1. monoclinic HfO2 (P21/c), Ba on Hf's site, net spin 1 μB at charge -1 and 0 μB at charge -2: r2SCAN + one-dimensional multiphonon theory with HSE06 coupling (remark: one charge is never the lowest (negative U); the host also self-traps holes; from an extrapolated curve; other routes probably dominate; near or past the s-wave limit, so it only shows fast capture; depends on where the coupling is taken; such values missed their lab check badly, and real capture can be far faster) direct multiphonon capture cross-section at 300 K (hole capture at charge -2) 2.2e-14 cm²
2. 4H-SiC (P63mc), interstitial Ir, net spin 1 μB at charge +2 and 0 μB at charge +1, in a metastable form at charge +1: HISS + one-dimensional multiphonon theory with HSE06 coupling (remark: one charge is never the lowest (negative U); a lower electronic state was found; such values missed their lab check badly, and real capture can be far faster) direct multiphonon capture cross-section at 300 K (hole capture at charge +1) 2.4e-22 cm²
3. β-Si3N4, Zr-for-Si substitution, total spin moment of 0 μB in the 0 charge state and 1 μB in the -1 charge state: HISS + one-dimensional multiphonon theory with HSE06 coupling (remark: such values missed their lab check badly, and real capture can be far faster) direct multiphonon capture cross-section at 300 K (electron capture at charge 0) 5.4e-16 cm²
4. wurtzite GaN (P6_3mc), K-for-Ga substitution, total spin moment of 0 μB in the +2 charge state and 1 μB in the +1 charge state: r2SCAN + one-dimensional multiphonon theory with HSE06 coupling (remark: the spin is unsure; may be a broken-symmetry spin state; one charge would lose its carrier to a band; such values missed their lab check badly, and real capture can be far faster) direct multiphonon capture cross-section at 300 K (hole capture at charge +1) 7.4e-19 cm²
5. InGaZnO4 (P2/m), O self-interstitial, ordered cation arrangement, net magnetization 1 μB (q = +1), 0 μB (q = 0): DD-r2SCAN + one-dimensional multiphonon theory with HSE06 coupling (remark: from an extrapolated curve; other routes probably dominate; such values missed their lab check badly, and real capture can be far faster) direct multiphonon capture cross-section at 300 K (hole capture at charge 0) 3.9e-16 cm²
6. α-quartz SiO2 (P3_221), Re-for-Si substitution, total spin moment of 2 μB in the +1 charge state and 1 μB in the 0 charge state: HSE06 + one-dimensional multiphonon theory (remark: from an extrapolated curve; other routes probably dominate; such values missed their lab check badly, and real capture can be far faster) direct multiphonon capture cross-section at 300 K (electron capture at charge +1) 2.8e-22 cm², direct multiphonon capture cross-section at 150 K (electron capture at charge +1) 3.7e-23 cm², direct multiphonon capture cross-section at 450 K (electron capture at charge +1) 2.7e-21 cm², direct multiphonon capture coefficient at 300 K (electron capture at charge +1) 4.7e-15 cm³/s, activation energy of the capture cross-section near 300 K (electron capture at charge +1) 0.12 eV
7. diamond cubic Si (Fd-3m), vacancy of Si next to interstitial O, net spin 0 μB at charge 0 and 1 μB at charge -1: r2SCAN + one-dimensional multiphonon theory with HSE06 coupling (remark: from an extrapolated curve; such values missed their lab check badly, and real capture can be far faster) direct multiphonon capture cross-section at 300 K (electron capture at charge 0) 4.9e-15 cm²